Simulation summary

Task: estimate the PBEsol result for Pt2In3Sn (R3m).
Answer: formation enthalpy -0.44 eV/atom

Task: estimate the PET-MAD-S 1.6 (machine-learned potential) result for a neutral Ge-site vacancy in trigonal Si2CGe (P3m1, #156) (36-atom cell, from the pure elements).
Answer: E_form -0.44 eV

Q: What does PBEsol give for In substituting for Cd in CdMgS2 (P3m1) (1 in 9)?
A: The substitutional energy is 1.08 eV.

Task: estimate the revPBE result for a (111) film of CoSi2 (about 12 Å thick).
Answer: D(E) averaged from about 0.2 eV below to about 0.2 eV above E_F 0.533 states/eV per atom

Task: estimate the CHGNet 0.3.0 (machine-learned potential) result for cubic ordered Mo0.75W0.25O3 (Im-3m, #229).
Answer: compression modulus 192 GPa

Task: estimate the PBE result for a neutral F vacancy in LiF (Fm-3m) (32-atom cell).
Answer: average outward relaxation of the first-neighbor shell around the defect 0.037 Å and displacement d_max of the most displaced host atom 0.037 Å

Q: What does r2SCAN give for orthorhombic Ga3PN2 (Cmc21, #36)?
A: The average high-frequency dielectric constant is 7.422 and the directionally averaged long-wavelength refractive index is 2.724.

Q: What does RPBE give for the monoclinic RuCoAl2(001) surface (P21, #4) (4.7 Å film)?
A: The D(E) averaged from about 0.2 eV below to about 0.2 eV above E_F is 1.137 states/eV per atom.

Task: estimate the PET-OMAD-S (machine-learned potential) result for a neutral H interstitial defect in β′-MoO3 (P21/c, #14) (32-atom cell, Mo-rich).
Answer: E_form -0.94 eV

Task: estimate the MACE-MPA-0 (machine-learned potential) result for the (110) surface of half-Heusler NbRuSb (F-43m) (4.4 Å film).
Answer: surface energy per unit area 1.57 J/m^2

Q: What does PET-MAD-S 1.6 (machine-learned potential) give for a Si dopant on a W site in orthorhombic HfWO4 (Cmmm, #65) (1 in 4)?
A: The substitutional energy is -3.00 eV.

Task: estimate the HSE06@PBE result for a 2D sheet of rhombohedral WSSe (R3m, #160) (1 layer) (remark: doubtful).
Answer: VBM depth below vacuum 5.20 eV

Task: estimate the HSE06@PBE result for the monoclinic Ge2Si(100) surface (C2/m, #12) (17.8 Å film, hydrogen-capped).
Answer: computed band-gap energy 1.34 eV

Q: What does PBEsol give for rhombohedral NaInSe2 (R-3m, #166)?
A: The cell length a is 3.967 Å, the unit-cell edge length c is 20.88 Å, the density is 5.179 g cm⁻³, the mean distance to the closest neighbouring atom is 2.819 Å and the separation of the closest pair of atoms is 2.758 Å.
Experimentally, NaInSe2 (R-3m) has a = 3.972, c = 20.89 Å (CsCl2I type).

Task: estimate the LDA result for cubic ordered Ba0.25Sr0.75F2 (Pm-3m, #221).
Answer: formation enthalpy -4.36 eV/atom

Task: estimate the PBE result for trigonal NiCoPd (P3m1, #156).
Answer: cell length a 2.635 Å, unit-cell edge length c 6.296 Å, density 9.827 g cm⁻³, mean distance to the closest neighbouring atom 2.508 Å and separation of the closest pair of atoms 2.444 Å